Simulation summary

* amorphous InGaZnO4 of low density (5.53 g/cm³), In atom (bonded to 6 O at 2.04 to 2.48 Å), defect-free, quenched sample 5: r²SCAN with semicore states (remark: such values missed their lab check, which had only other elements; a learned potential made the glass) quadrupole coupling C_Q of ¹¹⁵In 210 MHz